surface reaction CH3* + O* ⟶ CH2* + OH* on the Rh(111) slab | RPBE//rev-vdW-DF2 (remark: not checked against measurements) | energy of reaction with all species adsorbed separately: 0.16 eV
carbon-depositing step CCN* → CN* + C* on the (0001) face of ruthenium | r2SCAN+rVV10//rev-vdW-DF2 (remark: not checked against measurements) | energy of reaction with all species adsorbed separately: -0.97 eV